* GdZnSn (space group P3m1): DFT-r2SCAN largest atomic moment 7.19 μB, magnetisation 1.20 T, size of the spin polarisation at Fermi level 2 %, lead of parallel spins over the best other order 3 meV per magnetic atom
* CdNi2O4 (space group I41/amd): r²SCAN+U volume 11.0 Å³/atom